polar orthorhombic (Pca21) ZrO2 with Mg on 3.12% of the cation sites and compensating vacancies on 1.56% of the O sites, (001) film at +1% biaxial strain, one quasi-random Zr31MgO63 cell, uniform polarization reversal with the polar and spacer layers swapping roles by r2SCAN+rVV10 -> V/N_cation at the transition state 34.39 Å3, calculated energy band gap (at the transition state) 4.37 eV
amorphous indium zinc oxide with an atomic In:Zn ratio of 5:1, O atom (bonded to 4 In; 3.65 Å from the defect) at interstitial H (charge +1; as a hydroxyl; nearest metals In at 2.4 Å, In at 2.5 Å, In at 2.6 Å, In at 2.8 Å and In at 3.3 Å) by r²SCAN (remark: such values missed their lab check; a learned potential made the glass) -> oxygen-17 quadrupolar coupling C_Q -2.97 MHz, EFG tensor asymmetry 0.89
rutile tin(IV) oxide, Al-vacancy pair (AlSn–VO), +2 charge state, S = 1/2, symmetry close to Cs by PBEsol on HSE06 geometries -> summed spin population Σρ(Al) -0.01 electrons, summed spin population Σρ(O) 1.03 electrons, summed spin population Σρ(Sn) -0.02 electrons
Si(SiH3)(OH)2-H + HF (Si-H cleavage in water, Si cluster model), with 3 extra explicit water molecules and 1 M etchant, via an associative route other than the lowest route identified by PBE0-D3(BJ)/SMD//B3LYP-D4 (remark: this method missed its lab check) -> ΔG‡(25 °C, largest rise from reactants or any earlier minimum) 61.2 kJ mol⁻¹
Ru(dmbd)(CO)2* on a-HfO2 (6.7 OH per nm²), formed via Ru(dmbd)(CO)3 → Ru(dmbd)(CO)2* + CO, reaction Ru(dmbd)(CO)2* + H2 → Ru(dmbd)(CO)2(H2) (which leaves the surface), in-plane cell area 1.19 nm² by r2SCAN+rVV10 (remark: not checked against measurements; one patch of a glass that a learned potential made; the precursor's own reaction is doubtful; the reference surface relaxed to a lower form) -> energy of the adsorbed products relative to the separated reactants -0.06 eV, reaction energy from the separated reactants to the separated products 0.95 eV, energy required to desorb the gaseous product 1.01 eV
hydroxyl-covered (0001) face of alpha-Al2O3 with 15.3 bridged OH groups/nm², band of the bend of CH bonded to two C (mixed with the bend of CH bonded to two C and Hf; the 7th highest in wavenumber of 7 such; 2 modes per cell) at the reacting site after the step O-H* + Hf(MeCp)2Me(OMe) → O-Hf(MeCp)2(OMe)* + CH4, 1.4 nm² per periodic cell by rev-vdW-DF2 (remark: such values missed their lab check in r2SCAN+rVV10; the product may have lower forms) -> intensity-weighted band center in the harmonic approximation 725 cm-1
layered hexagonal (held flat) GaN with B on 8.33% of the cation sites, clamped to the wurtzite phase's (0001) plane at +1% biaxial strain, one quasi-random Ga44B4N48 cell by LDA (remark: not checked against measurements) -> a-axis lattice parameter 3.132 Å, c lattice parameter 5.043 Å
CHCHC(a) → CHC(a) + CH(a) on the nickel (111) surface by RPBE//rev-vdW-DF2 (remark: not checked against measurements) -> reaction energy with each species adsorbed separately -0.03 eV
reaction TiN* → Ti* + N* on N/Ti-terminated TiN(100) by harmonic transition-state theory on RPBE//rev-vdW-DF2 -> log10 kf(200 °C) in s⁻¹ -21.9, log10 kf(300 °C) in s⁻¹ -15.9, log10 kf(400 °C) in s⁻¹ -11.7, log10 of the reverse rate constant in s⁻¹ at 300 °C, per site at unit coverages 12.0
orthorhombic Pca2₁ Hf0.5Zr0.5O2, σ = 0, Hf16Zr16O64 SQS (one configuration), homogeneous P reversal through P4_2/nmc by GGA-PBEsol (remark: the same calculation in r2SCAN+rVV10 missed its lab check; real films switch at far lower fields) -> intrinsic Ec from the steepest slope of the path (forward) 14.3 MV/cm, backward intrinsic coercive field (maximum-slope estimate from the switching path) 14.3 MV/cm
the gas-phase reaction GaCl2(NiPr2) → GaHCl2 + iPrN=CMe2 by PBE0-D3(BJ) (remark: not checked against measurements) -> ΔH(298 K) of reaction 110.6 kJ mol⁻¹, ΔrS(298 K, 1 bar) 194 J/(mol K)
cobalt monoaluminide in Pm-3m, free-standing (110) slab, 3.99 nm thick,, 20 ML, T = 300 K, I ∥ [1-10] by RPBE on rescaled PBEsol geometries (remark: not checked against measurements) -> Sharvin conductance per unit width with EF shifted by -0.2 eV 18.7 G₀/nm, Sharvin conductance per unit width with EF shifted by -0.1 eV 18.1 G₀/nm, Sharvin conductance per unit width with EF shifted by +0.1 eV 23.1 G₀/nm, Sharvin conductance per unit width with EF shifted by +0.2 eV 29.9 G₀/nm
single chlorine atom on the (100) face of copper by r2SCAN+rVV10 (remark: not checked against measurements) -> atomic adsorption energy with respect to the isolated atom (negative means binding) -3.781 eV
clean (110) surface of molybdenum, inhibitor layer of hexamethyldisilazane (bound by SiMe3(NHSiMe3) → SiC3H10N* + SiC3H9*), in-plane cell area 1.54 nm² by RPBE//r2SCAN+rVV10 (remark: r2SCAN+rVV10 missed its lab check on layers' densities and losses) -> number of molecules per unit area at saturation (until sites run out or further molecules gain over 0.8 eV less than the first) 1.3 molecules per nm²
an isolated pair of neutral He and Te atoms, lowest electronic state found by scalar-relativistic r2SCAN -> relative energy E_rel of the second-lowest vs. the lowest electronic configuration found at 1.8 Å 0.33 eV, relative energy E_rel of the second-lowest vs. the lowest electronic configuration found at 2 Å 0.40 eV, relative energy E_rel of the second-lowest vs. the lowest electronic configuration found at 2.2 Å 0.70 eV, relative energy E_rel of the second-lowest vs. the lowest electronic configuration found at 2.4 Å 0.42 eV, relative energy E_rel of the second-lowest vs. the lowest electronic configuration found at 2.6 Å 0.25 eV, relative energy E_rel of the second-lowest vs. the lowest electronic configuration found at 2.8 Å 0.15 eV
Co atom at an interstitial site inside a suspended 1T-SnS2 monolayer by HSE (remark: the same atoms are lower as another defect; such sites, shapes and spins missed their lab check) -> N_↑ − N_↓ (q = -1) 2 μB, shortest Co–S bond length, charge state -1 2.25 Å, Bader charge on Co (q = -1) 0.53 e
Al(NMe2)3 adsorbed on bare RuAl(110), molecular adsorbate, areal density 1.00 nm⁻² by r2SCAN+rVV10 -> minimum Al_ads–Al_surf bond length 2.73 Å, shortest interfacial Al-Ru bond, adsorbate Al to substrate Ru 2.64 Å, shortest interfacial N-Ru bond, adsorbate N to substrate Ru 2.27 Å, shortest interfacial H-Ru bond, adsorbate H to substrate Ru 2.00 Å, largest Δr(Al–N) upon adsorption 0.140 Å, largest Δr(C–H) upon adsorption 0.058 Å
bare W(110), reaction HfCl4 → HfCl3* + Cl* at a full inhibitor layer of methanesulfonic acid (bound by MeSO3H → CH3SO3* + ½ H2; 6.1 per nm²), 1.48 nm² cell, gas at 10 Pa by transition-state theory on rev-vdW-DF2//r2SCAN+rVV10 (remark: not checked against measurements; a product has no bond to the surface, and might desorb; an inhibitor lifts off the surface, over an unknown barrier; from a constrained structure, not a true saddle; includes a rearrangement of the surface; the inhibitors move aside, over an unknown barrier; the product can fall back, so it assumes a further step that takes 1 s; with estimated vibrations) -> log10(r_net / s⁻¹) per site at 150 °C, competing reactions neglected -0.4, log10(r_net / s⁻¹) per site at 250 °C, competing reactions neglected -3.0, log10(r_net / s⁻¹) per site at 350 °C, competing reactions neglected -4.8
aqueous conversion of [CoCl5(OH)]³⁻ (octahedral, singlet) to [CoCl5(OH)]³⁻ (octahedral, quintet) by PBE0-D3(BJ)/SMD//B3LYP-D4 with no outer waters (remark: not checked against measurements; a closed shell was kept, though an open one is lower) -> standard-state Gibbs free energy change (25 °C) -49.1 kJ mol⁻¹
O vacancy complexed with added hydrogen near the interface of an Al2O3 film with its Si(001) substrate, 0.2 Å into the amorphous Al2O3 from interface 1, the upper (001) face of Si against Al2O3 by HISS (remark: one site in one model; not checked against measurements) -> hydrogen binding energy (positive when bound, relative to the free atom) for a charge-conserving reaction at q = 0 1.39 eV, binding energy Eb with respect to a free H atom (EF at the Si VBM, Eb > 0 if bound) 2.69 eV, energy required to remove H as a free atom with EF at the center of the Si bandgap 1.98 eV
c-C5H5(a) → c-[CCHCHCHCH](a) + H(a) on Ru(10-11) by harmonic transition-state theory on optB88-vdW//rev-vdW-DF2 (remark: the same calculation in rev-vdW-DF2 missed its lab check on barriers) -> log10 kf(200 °C) in s⁻¹ 7.1, log10 kf(300 °C) in s⁻¹ 8.2, log10 kf(400 °C) in s⁻¹ 8.9, log10 of the reverse rate constant in s⁻¹ at 300 °C, per site at unit coverages 7.8
pristine monoclinic ZrO2(-111), intact adsorbed HfCp(NMe2)3, adsorbed at a surface density of 0.75 × 10¹⁴ per cm² by r2SCAN on r2SCAN+rVV10 geometries -> adsorption-induced vacuum level shift ΔE_vac (relative to the surface without adsorbate) -0.58 eV
elemental silicon, Sn-Zn pair (SnSi–ZnSi), net charge -2 e by r²SCAN (remark: such values missed their lab check; one k-point can split like atoms by about 0.3 eV; the frozen core may make Si's shifts 10 to 20% too large) -> ΔEB(Si 2p) relative to the perfect crystal (initial state, mean of 3 atoms 2.9 Å from the defect centre) -1.25 eV, ΔEB(Si 2p) relative to the perfect crystal (initial state, mean of 3 atoms 3.2 Å from the defect centre) -0.76 eV, ΔEB(Si 2p) relative to the perfect crystal (initial state, mean of 5 atoms 4.0 Å from the defect centre) -0.61 eV, ΔEB(Si 2p) relative to the perfect crystal (initial state, mean of 3 atoms 4.7 Å from the defect centre) -0.65 eV
clean NiSi(010) (Pnma setting, b the shortest axis), O atom (bonded to C, and to Si of the surface; O-C 1.26 Å, O-surface Si 1.81 Å) of intact adsorbed Mo(CO)6, adsorbed at a surface density of 0.89 × 10¹⁴ per cm² by RPBE ΔSCF on r2SCAN+rVV10 geometries (remark: its lab check passed, but had no case like this; the thin slab distorts; the surface is metastable, as it has a lower form; at best metastable, as a reacted form is lower; a bond of the surface opens) -> O 1s core-electron binding energy (CEBE) from EF on a scale anchored to one measured line 532.41 eV